Simulation summary

Compound & Symmetry & Functional & Net magnetic moment [μB per atom] \\
\hline
orthorhombic barium digermanide & - & r2SCAN+rVV10 & 0.00 \\
InGeSe$_{3}$ & R$\bar{3}$, rhombohedral & r2SCAN & 0.00 \\
Bi$_{2}$SeS$_{2}$ & R$\bar{3}$m, rhombohedral & r2SCAN+D4 & 0.00 \\
Pd$_{4}$Cu & I4/m, tetragonal & r2SCAN & 0.25 \\
Fe$_{2}$Co$_{13}$ & C2/m, monoclinic & r2SCAN & 1.95 \\
In$_{3}$PTe$_{3}$ & Pmn2$_{1}$, orthorhombic & r2SCAN & 0.00 \\
K$_{6}$PtSb$_{2}$ & R$\bar{3}$m, rhombohedral & r2SCAN+rVV10 & 0.00 \\
CaCd$_{2}$ & Imma, orthorhombic & r2SCAN & 0.00 \\
ζ-dimanganese nitride & - & r2SCAN & 0.00 \\
SnVO$_{4}$ & Cmmm, orthorhombic & r2SCAN+U+rVV10 & 0.17 \\
Mg$_{2}$CdTeSe$_{2}$ & P6$_{3}$mc, hexagonal & r2SCAN+rVV10 & 0.00 \\
Sn(SCN)F & Pnma & r2SCAN+rVV10 & 0.00 \\